Simulation summary

## (1 0 0) monoclinic Gd2Os surface [P21/m]
r²SCAN+rVV10 results
surface formation energy: 1.37 J/m²

## rhombohedral Pd3Te8 [R-3]
r2SCAN results
γ (most stable face and termination): 0.19 J/m²
electron work function for the energetically most favorable surface orientation and termination: 4.89 eV